- trigonal SnMoS3Se (P3m1): vdW-DF (remark: doubtful) near-Fermi-level density of states (DOS, window half-width ≈ 0.2 eV) 0.290 states/eV per atom
- tetragonal EuCo2Si2 (I4/mmm), biaxially strained by -3% in the (001) plane: PBE strain component in the direction normal to (001) 3.215 %
- γ-Si3N4 (Fd-3m), at 15 GPa: GFN1-xTB (tight binding) ΔH relative to P63/m -135.8 meV atom⁻¹
- trigonal Pt4CoAl3 (P3m1): PBE near-Fermi-level density of states (DOS, window half-width ≈ 0.2 eV) 0.619 states/eV per atom, spin polarization near EF -25.42 %, highest spin magnetic moment among all atomic sites 1.191 μ_B
- tetragonal BaVSb2 (I4/mmm): LDA magnetic moment per atom 0.0 Bohr magnetons per atom
- tetragonal cadmium telluride (I4/mmm): PET-MAD-S 1.6 (machine-learned potential) energy relative to the rock-salt phase 0.00 meV atom⁻¹
- SnPbHf2O6 (Amm2): PBE reciprocal of the direction-averaged inverse hole effective mass 0.586 mₑ
- SrMnTiSe4 (Imma): PBEsol magnetic moment per atom 0.7 Bohr magnetons per atom
- beta-tin nitride: PBE0@PBE calculated Eg^dir 1.989 eV [experiment: Sn3N4 (γ, spinel, Fd-3m): band gap = 1.55 eV]
- Co2NiSi6 (I4/mmm): GFN1-xTB (tight binding) mean atomic volume 14 Å³/atom
- cubic MgZn3S4 (Pm-3m): PBEsol mean atomic volume 16 Å³/atom
- cubic LiPb2O6I (Fm-3m), biaxially strained by +3% in the (111) plane: PBE electron effective mass m* 0.88 mₑ